With PBEsol, we obtain for thallium vanadium fluoride (TlVF8) [Amm2, no. 38] a median energy of optical excitations of 5.423 eV.
Calculations on Ba2BiSbO6 [R-3, no. 148] with r2SCAN yield a median energy of optical excitations of 7.603 eV.